α-cristobalite SiO2(101) with 4.9 Q³ silanols/nm², C atom (in CH3; bonded to 3 H, and to Si of the surface) of reacted GaMe (split into GaHO (with OH from the slab, with no bond to the surface) and CH3 (on Si)), 0.61 nm⁻² coverage
functional: HSE06 ΔSCF on r2SCAN+rVV10 geometries
remark: its lab check passed, but had no case like this; other products may be lower
core-level C 1s binding energy (from the vacuum level of the adsorbate-free surface, calibrated to one measured line): 289.81 eV